Computed values

HSE gives Au2Se (Pn-3m) a calculated energy gap of 2.74 eV.
GGA-PBEsol predicts that BeZnHg₃Te₅ (Pm) (under biaxial strain of -2% in the (001) plane) has a calculated energy gap of 0.00 eV.
optPBE-vdW predicts that MnFeZn₄ (Immm) (sheared by +3.38% between the [100] and [001] axes) has a calculated energy gap of 0.00 eV.
MS-PBEl predicts that Pb₇S₃Se₃Te (R3m) (under biaxial strain of +1% in the (0001) plane) has a calculated energy gap of 0.49 eV.